compound; symmetry; theory; ε_2^inter(0.5 eV); ε_2^inter(0.75 eV); ε_2^inter(1 eV); ε_2^inter(1.25 eV); ε_2^inter(1.5 eV); ε_2^inter(2 eV)
CaIrN; #131; r2SCAN meta-GGA; 40; 19; 14; 13; 7.1; 4.7
Zr2Rh3Cd; #164; r2SCAN meta-GGA; 50; 25; 23; 19; 21; 16